r2SCANh predicts that HfPb2O6 [P-31m] has a calculated smallest valence-to-conduction band gap at the same k-point of 2.349 eV.
SCAN gives AuScO<sub>2</sub> [R-3m, #166] an electron effective mass m* of 0.37 m_e.
PBEsol gives CsPN<sub>2</sub> [Fd-3m, #227] a ν<sub>H</sub> of 0.205, a longitudinal acoustic velocity (polycrystalline average) of 7.697 km/s, a transverse acoustic velocity v<sub>T</sub> in polycrystalline form of 4.688 km/s and a θ<sub>D</sub> from the mean sound velocity of 644.1 K.
r2SCAN gives HfAlScMgN<sub>4</sub> [P2/m, #10] a formation enthalpy of -1.62 eV atom⁻¹.
r2SCAN gives Ga<sub>5</sub>AsSb<sub>4</sub> [I-4m2, #119] a reciprocal of the direction-averaged inverse hole effective mass of 0.058 m_e.
vdW-DF2 gives Heusler InAu<sub>2</sub>Zr [Fm-3m, #225] a lowest zone-centre optic mode frequency (negative when imaginary) of 76.74 cm-1.
PET-OMat-S (machine-learned potential) gives AgPt<sub>5</sub>Si [P4/mmm, #123] an atomic volume of 16.0 A^3/atom.
HSE06 predicts that Li<sub>2</sub>Cs<sub>2</sub>SSe [P4mm, #99] has a formation enthalpy of -1.28 eV atom⁻¹.